Calculated properties

an optimally tuned hybrid (PBE-based) predicts that ZnIn2SeS3 [P2/m] has an optimally tuned short-range exact-exchange fraction of 35.0 % and a WF spread Ω for the orbital used to tune the hybrid of 2.39 Å². an optimally tuned hybrid (PBE-based) predicts that Sr2LaBiO6 [P21/c] has an optimally tuned short-range exact-exchange fraction of 21.9 % and a WF spread Ω for the orbital used to tune the hybrid of 1.23 Å². an optimally tuned hybrid (PBE-based) predicts that ZnCN2 [I-42d] has an optimally tuned short-range exact-exchange fraction of 30.4 % and a WF spread Ω for the orbital used to tune the hybrid of 1.20 Å². an optimally tuned hybrid (PBE-based) gives AgIn5S8 [F-43m] an optimally tuned short-range exact-exchange fraction of 24.4 % and a WF spread Ω for the orbital used to tune the hybrid of 2.52 Å². an optimally tuned hybrid (PBE-based) gives LuCl3 [P63/mmc] an optimally tuned short-range exact-exchange fraction of 46.0 % and a WF spread Ω for the orbital used to tune the hybrid of 1.38 Å². an optimally tuned hybrid (PBE-based) predicts that Ca3Ga2Ge4O14 [C2] has an optimally tuned short-range exact-exchange fraction of 27.1 % and a WF spread Ω for the orbital used to tune the hybrid of 0.96 Å². an optimally tuned hybrid (PBE-based) predicts that Ca2BiVO6 [Cmc21] has an optimally tuned short-range exact-exchange fraction of 22.3 % and a WF spread Ω for the orbital used to tune the hybrid of 1.09 Å². an optimally tuned hybrid (PBE-based) gives HfSe3 [P21/m] an optimally tuned short-range exact-exchange fraction of 28.7 % and a WF spread Ω for the orbital used to tune the hybrid of 2.66 Å². an optimally tuned hybrid (PBE-based) gives Sc3IrO6 [R-3] an optimally tuned short-range exact-exchange fraction of 22.1 % and a WF spread Ω for the orbital used to tune the hybrid of 2.82 Å². an optimally tuned hybrid (PBE-based) gives Ga2Si2O7 [P21/c] an optimally tuned short-range exact-exchange fraction of 34.1 % and a WF spread Ω for the orbital used to tune the hybrid of 0.87 Å². an optimally tuned hybrid (PBE-based) gives In7GaO12 [C2/c] an optimally tuned short-range exact-exchange fraction of 22.2 % and a WF spread Ω for the orbital used to tune the hybrid of 1.38 Å². an optimally tuned hybrid (PBE-based) gives GeS2 [I-42d] an optimally tuned short-range exact-exchange fraction of 27.8 % and a WF spread Ω for the orbital used to tune the hybrid of 1.92 Å². an optimally tuned hybrid (PBE-based) predicts that Zn5Al2S8 [I-4m2] has an optimally tuned short-range exact-exchange fraction of 33.9 % and a WF spread Ω for the orbital used to tune the hybrid of 1.90 Å². an optimally tuned hybrid (PBE-based) predicts that AgCd2GaSe4 [I-42m] has an optimally tuned short-range exact-exchange fraction of 32.6 % and a WF spread Ω for the orbital used to tune the hybrid of 2.74 Å². an optimally tuned hybrid (PBE-based) gives CuPt-ordered Ga2AsP an optimally tuned short-range exact-exchange fraction of 25.9 % and a WF spread Ω for the orbital used to tune the hybrid of 3.50 Å². an optimally tuned hybrid (PBE-based) predicts that Y2SiO4(CO3) [P-1] has an optimally tuned short-range exact-exchange fraction of 33.8 % and a WF spread Ω for the orbital used to tune the hybrid of 1.48 Å².